First-principles data

1. anatase titanium dioxide [#141], +2.4% uniaxial strain along [001]: Buckingham (force field) energy relative to the unstrained cell 3.274 meV/atom, uniaxial stress, positive in tension 3.815 GPa
2. ZrWTi$_{2}$C$_{4}$ [#166], +3% biaxial strain in the (0001) plane, other dimensions held: revPBE density of states within about 0.2 eV of the Fermi level 0.308 states/eV per atom
3. Pt$_{5}$Pd$_{3}$Si$_{8}$ [#6]: PET-OMAD-S (machine-learned potential) volume 14.8 Å³/atom
4. Bi2TiAlO6 [#225]: DFT (PBEsol) lattice constant a 7.687 Å, density 8.610 g/cm³, mean distance to the nearest neighbour 2.062 Å
5. Sb$_{2}$S$_{3}$ (antimony trisulfide), freestanding sheet, -2% uniaxial strain in its plane, at right angles to a shortest lattice vector: DFT (r2SCAN) ionization potential 5.49 eV
6. merenskyite (palladium ditelluride), -1% biaxial strain in the (0001) plane: DFT (PBEsol) strain normal to the (0001) plane 1.189 %
7. InGaAlP$_{3}$ [#156]: GFN1-xTB (tight binding) volume 23.1 Å³/atom
8. InGa$_{2}$AlP$_{4}$ [#6], +1% biaxial strain in the (010) plane: DFT (PBEsol) volume 22.0 Å³/atom